SiO2/Si(111) interface with a nearby oxygen vacancy, at a depth of 2.5 Å in amorphous SiO2 from interface 2, 2-fold coordinated by Si / HSE06 hybrid DFT (remark: one site in one model; one charge is only metastable; this method missed its lab check) / defect level (+2/0) above EV of silicon: -0.87 eV / E_CBM(Si) − ε(+2/0): 2.00 eV / trap energy ET − EV for the +2/0 transition, with respect to the a-SiO2 valence band: 2.74 eV / EC − Et (+2/0, a-SiO2): 4.73 eV
near-interface V_O in a HfO2/SiO2/Si(001) heterostructure, amorphous HfO2 side of the first SiO2/HfO2 boundary, interface 2, depth 3.5 Å, site coordinated to 3 Hf / HISS (remark: one site in one model; one charge is only metastable; the defect moves or rebonds away from this site; a nearby site is lower; a lower state of another sort isn't counted; a lower structure may be missing; the same calculation in HSE06 missed its lab check) / defect level (+2/+1) above EV of silicon: 2.74 eV
nitrogen dangling bond (two silicon neighbors) with added hydrogen close to the interface between Si3N4 and (001) silicon, in the silicon, 0.7 Å away from interface 1 / r2SCAN meta-GGA (remark: one site in one model; one charge is only metastable; a lower structure may be missing; includes a wider rearrangement of the stack; the same calculation in HSE06 missed its lab check) / defect level (+2/0) above EV of silicon: -0.16 eV
interstitial hydrogen near the interface between Si4O5N2 and Si(001), d = 0.5 Å into Si from interface 2, N-bonded (1) for q = +1, Si-bonded (1) for q = -1 / r2SCAN meta-GGA (remark: one site in one model; a metastable level in HSE06; the same calculation in HSE06 missed its lab check) / defect level (0/-1) above EV of silicon: 0.49 eV